Q: What does DD-RSH-CAM give for GaInSe2 (P-6m2, #187)?
A: The calculated widest gap near the Fermi level is 1.534 eV and the calculated gap between filled and empty levels is 1.534 eV.

Task: estimate the r2SCAN+D3(BJ) result for the (11-20) surface of YKO2 (P63/mmc, #194) (8.6 Å film).
Answer: calculated smallest direct gap 2.513 eV